With r²SCAN on HSE06 geometries, we obtain for Cu on Hf's site in HfZrO4 (Pc) (polar orthorhombic phase, Hf and Zr in alternate (001) planes, charge -2, spin 1/2, about C1 symmetry, nucleus: O with 2 Zr at 2.12 to 2.26 Å and 2 Hf at 2.13 to 2.25 Å, 4.45 Å from the atom with the most spin) a quadrupole coupling eQVzz/h of ¹⁷O of -1.56 MHz and a net spin on the atom (in its Voronoi cell) of 0.006 electrons.
Calculations on P substituting for Ti at the coincidence interface of C54 TiSi2(001) with Si-terminated 3C-SiC(111) (solute density one per 0.59 nm², 3:7 coincidence cell, 10.7° rotation, SiC strained by 1.6% and 1%, cell setting with a shortest and c longest) with r2SCAN meta-GGA (remark: this method missed its lab check; an idealized interface, with no sites tried inside the SiC; the two sides sheared, so it depends on the coverage) yield a Rice-Wang change in the work of separation per solute atom (negative if embrittling) (solute on the TiSi2 fracture surface) of -0.90 eV and a change in the work of separation per area (solute on the TiSi2 fracture surface) of -0.24 J/m².
With HSE06 + Boltzmann transport with a constant mean free path, we obtain for PdBe<sub>5</sub> (F-43m) (r2SCAN lattice parameters and atomic positions) (remark: the same calculation in r2SCAN missed its lab check) an ordinary weak-field Hall coefficient at 295 K (negative if electron-like) of 8.65 ×10⁻¹⁰ m³/C.
Calculations on a surface Ru atom (bonded to 6 Al and 4 Ru, and to C and O of the adsorbate; 0.1 Å above the adsorbate-free surface's top heavy atom) beside intact adsorbed CF3COOH on pristine RuAl(110) (adsorbate coverage of 1.00 per nm²) with r²SCAN on r²SCAN+rVV10 geometries yield a Bader charge of Ru (ground state) of -1.19 e and a Bader charge of Ru (with the core hole, counting its charge) of -1.18 e.
With PBE0-D3(BJ)/SMD//B3LYP-D4, we obtain for the aqueous cleavage of the Si-Si bond of Si(AsH2)(SiH3)(OH)-SiH3 (a cluster model of silicon with arsenic) by HF2⁻ (3 additional explicit H₂O, etchant at 1 mol L⁻¹, associative reaction path) (remark: this method missed its lab check; the change with temperature is unreliable) a log10 of the Eyring rate per bond in s⁻¹ (80 °C, 1 mol/L of etchant) of -0.1.
Calculations on tetrakis(dimethylamido)hafnium adsorbed on a full inhibitor layer of pyrrole (bound by pyrrole + OH* → C4H4N* + H2O; 3.3 per nm²) on amorphous HfO<sub>2</sub> with 6.7×10¹⁴ OH/cm² (cell footprint 1.19 nm², gas pressure set to 10 Pa) with transition-state theory on ωB97M-V//r²SCAN+rVV10 (remark: not checked against measurements; one patch of a glass that a learned potential made; with estimated vibrations) yield a log10 of the equilibrium fractional coverage by the intact molecule, ignoring reactions (250 °C) of -5.2.
Calculations on an O vacancy in an a-Al<sub>2</sub>O<sub>3</sub> stack contacted on both sides by TaN(001) electrodes (in amorphous Al<sub>2</sub>O<sub>3</sub>, 7.1 Å from the outermost electrode layer at interface 1, site with 3 Al nearest neighbours, areal density 8.0×10¹³ cm⁻²) with HSE06 hybrid DFT (remark: one site in one model) yield a charge state at the electrode's Fermi level of 0.00 e and a shortest distance across the vacancy, Al-Al of 2.73 Å.
With a mean-field microkinetic model on rev-vdW-DF2 (worse than guessing on published processes), we obtain for thermal ALD of Ir on Ir(211) from Ir(CH2CHCHCH2)Cp, then H2O (doses: 10 Pa for 2 s then 100 Pa for 10 s, with 5 s purges) (remark: this model missed its lab check; every site acts as a step edge in the model; the precursor already loosens a ligand as it lands; the model has no sink for the precursor's carbon, so any that stays limits growth; no growth of Ir, with solid C favoured; that may be false, as this functional puts deposition too far uphill; not yet steady) a net Ir growth per cycle (100 °C) of 0.13 atoms/nm².
Calculations on Mn at the coincidence interface of Cu(111) with bcc Ta(110) (one solute atom per 0.78 nm², matched at 14:10 surface cells, rotated by 10.2°, Ta strained by 3.1% and -2.7%) with DFT (PBEsol) (remark: the same calculation in r2SCAN missed its lab check; an idealized interface, with no sites tried inside the Ta; the conductor would break within itself first) yield a Rice-Wang change in the work of separation per solute atom (negative if embrittling) (solute on the Ta fracture surface) of 0.55 eV.
With rev-vdW-DF2 with HSE06 band edges, we obtain for Bi<sub>Zn</sub> in zinc(II) oxide (chemical potentials referenced to the elemental phases) (remark: not checked against measurements) a formation energy with Fermi level in mid gap of 1.25 eV and a most stable charge with Fermi level in mid gap of 1 e.
Calculations on an O atom (bonded to 1 In, 1 Ga and 1 Zn at 1.82 to 2.05 Å) in amorphous In-Ga-Zn-O (In:Ga:Zn = 3:1:2) (sample 5, generated by quenching, no defect introduced) with LAK on r²SCAN geometries (remark: such values missed their lab check; a learned potential made the glass) yield a quadrupole coupling C_Q of ¹⁷O of 5.08 MHz.
With a collision-limit estimate on ωB97M(2)//PBE0-D3(BJ), we obtain for the gas-phase reaction Zn(nBu)Cl → ZnCl + nBu (remark: not checked against measurements) a log10 of an upper bound on the high-pressure rate constant in s⁻¹ (200 °C) of -14.4, a log10 of an upper bound on the high-pressure rate constant in s⁻¹ (300 °C) of -8.6 and a log10 of an upper bound on the high-pressure rate constant in s⁻¹ (400 °C) of -4.5.
Calculations on Tc<sub>Si</sub> in zincblende SiGe (ordered compound, not a random alloy, M<sub>tot</sub>(q = 0) = 1 μB, M<sub>tot</sub>(q = -1) = 0 μB) with DD-r²SCAN (remark: such barriers missed their lab check, and real ones can be far lower) yield a classical capture barrier from the configuration-coordinate curves (electron capture at charge 0) of 1.50 eV, a Marcus capture barrier (electron capture at charge 0) of 1.77 eV, a classical capture barrier from the configuration-coordinate curves (hole capture at charge -1) of 0.78 eV and a Marcus capture barrier (hole capture at charge -1) of 0.59 eV.
Calculations on a Zn atom (bonded to 6 O at 1.98 to 2.42 Å) in amorphous InGaZnO4 (cooled at 270 K/ps) (defect-free, quenched sample 7) with LAK on r²SCAN geometries (remark: such values missed their lab check; a learned potential made the glass) yield a quadrupole coupling C_Q of ⁶⁷Zn of -22.7 MHz.
Calculations on monoclinic (P21/c) Hf0.5Zr0.5O2 with Bi on 18.8% of the cation sites and compensating vacancies on 4.69% of the O sites (stress-free, one quasi-random Hf13Zr13Bi6O61 cell) with r²SCAN+rVV10 (remark: not checked against measurements) yield a Hill bulk modulus of 182 GPa and a Hill shear modulus of 73 GPa.
Calculations on the gas-phase reaction Hf(CF3)(NMe2)3 → Hf(NMe2)3 + CF3 with a collision-limit estimate on CCSD(T)//PBE0-D3(BJ) (remark: not checked against measurements) yield a log10 of an upper bound on the high-pressure rate constant in s⁻¹ (200 °C) of -20.4, a log10 of an upper bound on the high-pressure rate constant in s⁻¹ (300 °C) of -13.4 and a log10 of an upper bound on the high-pressure rate constant in s⁻¹ (400 °C) of -8.6.
With DD-PBE0 on HSE06 geometries, we obtain for B on Si's site next to a vacancy of N in β-Si3N4 (P63/m) (charge +1, spin 1/2, on the N site with 3 Si at a mean 1.73 Å, about Cs symmetry, nucleus: N with 3 Si at 1.70 to 1.76 Å, 1.7 Å from the atom with the most spin) (remark: this charge is never the stable one) an isotropic ¹⁴N hyperfine coupling a of 12.6 MHz, an axial ¹⁴N hyperfine coupling b (A∥ = a + 2b) of 1.81 MHz, a quadrupole coupling eQVzz/h of ¹⁴N of -2.28 MHz and a net spin on the atom (in its Voronoi cell) of 0.035 electrons.
With r2SCAN meta-GGA, we obtain for Pd<sub>Si</sub> in 4H-silicon carbide (hexagonal Si site, spin moment 1 μB in charge state +1 and 2 μB in charge state 0) (remark: such energies were too low in their lab check) a vertical emission energy if radiative (electron capture at charge +1) of 1.67 eV, a vertical photoionization energy (electron release from charge 0) of 2.16 eV, a vertical emission energy if radiative (hole capture at charge 0) of 0.45 eV and a vertical photoionization energy (hole release from charge +1) of 0.94 eV.
Calculations on Zn* on Cu(111) with rev-vdW-DF2 (remark: this method missed its lab check on binding energies) yield a harmonic free energy of adsorption at 10 Pa (200 °C) of -0.15 eV, a harmonic free energy of adsorption at 10 Pa (300 °C) of 0.04 eV and a harmonic free energy of adsorption at 10 Pa (400 °C) of 0.24 eV.
With r²SCAN ΔSCF, we obtain for Y<sub>Si</sub> in silicon (charge +1, atom: Si with 4 Si at 2.35 to 2.38 Å, 3.7 Å from the defect) (remark: such values missed their lab check; one k-point can split like atoms by about 0.3 eV; the frozen core may make Si's shifts 10 to 20% too large) a core-level Si 2p binding-energy shift (relative to the perfect crystal) of 0.55 eV, an initial-state part of the Si 2p shift (relative to the perfect crystal) of 0.60 eV and a final-state (screening) part of the Si 2p shift (relative to the perfect crystal) of -0.05 eV.
With r²SCAN+rVV10 on rescaled rev-vdW-DF2 geometries, we obtain for the Cl_Co defect 0.7 Å beneath the Si-terminated (111) surface of CoSi<sub>2</sub> (remark: the same calculation in rev-vdW-DF2 missed its lab check on pure metals; the thin clean slab is slightly more stable with its upper planes slid; metastable, as the impurity lies over 1 eV lower away from the site) a substitution energy (Cl taken from gaseous HCl minus ½ H2, Co returned to ferromagnetic solid Co) of 2.97 eV and a segregation energy (from the like site 3.8 Å deep, negative if this site is favored) of -0.83 eV.
Calculations on a Zn atom (bonded to 3 O; to 4 O without the defect; 2.54 Å from the defect) at an O vacancy (charge +2; the missing O was bonded to 4 Zn; nearest metals Zn at 2.4 Å, Zn at 2.5 Å, Zn at 2.5 Å, Zn at 2.7 Å and Zn at 3.6 Å) in amorphous gallium-zinc oxide (1:5 Ga:Zn) with LAK on r²SCAN geometries (remark: such values missed their lab check; a learned potential made the glass) yield a quadrupole coupling C_Q of ⁶⁷Zn of 57.2 MHz.
Calculations on Cu at an Ta site in a-Ta<sub>50</sub>C<sub>25</sub>N<sub>25</sub> (mean of the per-site values) with r2SCAN meta-GGA (remark: not checked against measurements; a learned potential made the glass; only 2 sites gave a value; sites were chosen for an easy hop of the host's atom) yield a barrier to hop into a neighbouring Ta vacancy of 0.35 eV.
Calculations on molecular H<sub>2</sub> at an interstitial site in a-In-Ga-O (In:Ga atomic ratio 1:1) (relative to H<sub>2</sub> in the gas phase, for E<sub>F</sub> at the conduction band minimum) with DD-PBE0 (remark: a learned potential made the glass; not checked against measurements) yield a standard deviation over sites beside voids of the formation energy (charge 0, where H2 stays whole) of 0.18 eV.
Calculations on a surface O atom (bonded to Si, and to C of the adsorbate; 2.3 Å below the adsorbate-free surface's top heavy atom) beside reacted C2H2 (inserted into a surface Si-O bond) on amorphous SiO2 with 4.1 OH per nm² (coverage 0.69 per nm²) with r²SCAN ΔSCF on r²SCAN+rVV10 geometries (remark: its lab check passed, but had no case like this; one small patch, and a learned potential made the glass; the surface is metastable, as it has a lower form; other products may be lower) yield a core-level O 1s binding energy (from the vacuum level of the adsorbate-free surface, calibrated to one measured line) of 538.69 eV, a core-level O 1s binding-energy shift (relative to the substrate's own line) of 0.49 eV, an initial-state part of the O 1s shift (relative to the substrate's own line) of 0.67 eV and a final-state (screening) part of the O 1s shift (relative to the substrate's own line) of -0.18 eV.
With HSE06 on r²SCAN+rVV10 geometries, we obtain for wurtzite Al<sub>0.75</sub>Sc<sub>0.25</sub>N:Zr with 6.25% cation-site substitution and 2.08% of cation sites vacant for charge compensation (fully relaxed, one Al<sub>32</sub>Sc<sub>12</sub>Zr<sub>3</sub>N<sub>48</sub> SQS, lowest unconstrained polarization switching pathway found for 48 f.u.) a theoretical band gap (at the transition state) of 3.51 eV.
With PBE0-D3(BJ)//ωB97X-D3(BJ), we obtain for the electron-attachment-induced cleavage of vapor-phase IO<sub>2</sub> into neutral IO and the atomic oxygen anion (remark: not checked against measurements) a thermochemical threshold energy at 0 K of 0.96 eV.
With r²SCAN+rVV10 + harmonic transition-state theory on rescaled rev-vdW-DF2 geometries and vibrations, we obtain for inward diffusion of O at the Ru/Si-terminated CsCl-type RuSi(110) surface (1.4 O/nm², most stable site at depth ≤ 2.15 Å → most stable site at 2.15–4.3 Å depth) (remark: not checked against measurements) a log10 of the rate constant in s⁻¹ (200 °C) of 3.6, a log10 of the rate constant in s⁻¹ (300 °C) of 5.3 and a log10 of the rate constant in s⁻¹ (400 °C) of 6.4.
Calculations on the reaction HfCl4 → HfCl3* + Cl* at a full inhibitor layer of diethyl disulfide (bound by Et2S2 → 2 C2H5S*; 2.7 per nm²), less one molecule per cell, on clean (110) surface of tungsten (cell footprint 1.48 nm², gas pressure set to 10 Pa) with transition-state theory on r²SCAN+rVV10 (remark: not checked against measurements; from a constrained structure, not a true saddle; the inhibitors move aside, over an unknown barrier; the rate leaves out the wait in a deeper state, so may be far too fast; the top may be a constrained point on the way into the layer; with estimated vibrations) yield a Arrhenius activation energy of the reaction from the adsorbed state (250 °C) of 0.00 eV, a log10 of the prefactor of the reaction from the adsorbed state in s⁻¹ (250 °C) of 12.1, a log10 of the rate constant of the reaction from the adsorbed state in s⁻¹ (250 °C) of 12.0, a log10 of the reverse rate constant in s⁻¹ (250 °C) of -4.9 and a log10 of the reaction probability per collision (250 °C) of -0.1.
Calculations on Ba interstitial in a-SiO<sub>2</sub> (q = +2, mean over supercells) with r2SCAN meta-GGA (remark: a learned potential made the glass) yield a Bader charge of Ba (at the start of migration) of 1.74 e, a net spin moment (at the start of migration) of 0 μB, a distance from Ba to its nearest atom (at the start of migration) of 2.73 Å and a strain energy of the glass (at the start of migration) of 1.04 eV.
With r²SCAN + transition-state theory with a kT/h prefactor, we obtain for a Si dangling bond backed by two Si and one Ge near the SiO<sub>2</sub>/Si<sub>0.75</sub>Ge<sub>0.25</sub>(110) interface, with the Si<sub>0.75</sub>Ge<sub>0.25</sub> strained to Si (0.8 Å into the Si0.75Ge0.25 from interface 2, total charge 0, reaction: Si• + H2 → Si-H + H) (remark: one path at one site in one model; the released atom ends up bonded, not free; the same calculation in HSE06 missed its lab check) a log10 of the zero-point-corrected forward rate per second (at 125 °C) of 2.0, a log10 of the zero-point-corrected forward rate per second (at 400 °C) of 6.7, a log10 of the zero-point-corrected reverse rate per second (at 125 °C) of 10.8 and a log10 of the zero-point-corrected reverse rate per second (at 400 °C) of 11.9.
Calculations on the reaction C2H3O2* + H2O → AcOH + OH* at a full inhibitor layer of acetic acid (bound by AcOH + OH* → C2H3O2* + H2O; 3.4 per nm²) on amorphous WO<sub>3</sub> with 4.1 OH/nm² (model of the native oxide on W) (1.46 nm² surface unit cell) with r²SCAN+rVV10 (remark: one patch of a glass that a learned potential made; other bonds change too) yield a length of the new O-W bond in the product of 1.74 Å.